Calculated properties

Within r²SCAN+rVV10, (In₂O₃)₀.₂₃₅(SnO₂)₀.₄₃₂(ZnO)₀.₃₃₃ glass (remark: a learned potential made the glass; this method failed its lab check; its conductivities tend to be low) is found to have an Allen–Feldman (AF) thermal conductivity at T = 300 K of 0.805 W/(m K) and a thermal diffusivity coefficient at 300 K of 0.318 mm²/s.
Within r²SCAN+rVV10, Ge₈Te₄₂S₅₀ glass (at.%) (remark: a learned potential made the glass; this method failed its lab check; its conductivities tend to be low) is found to have an Allen–Feldman (AF) thermal conductivity at T = 300 K of 0.141 W/(m K) and a thermal diffusivity coefficient at 300 K of 0.112 mm²/s.